First-principles data

InGa6N4As3 in R3m by MACE-MPA-0 (machine-learned potential) → volume 17.1 Å³ per atom
FeIr4Si2 in R-3m by GGA-PBEsol → volume 13.8 Å³ per atom
Zr8V in I4/mmm, (001) in-plane biaxial strain of +1.5% by PET-OMat-S (machine-learned potential) → volume 22.2 Å³ per atom
PuGe3 in Pm-3m by MACE-MPA-0 (machine-learned potential) (remark: not the ground state) → volume 19.5 Å³ per atom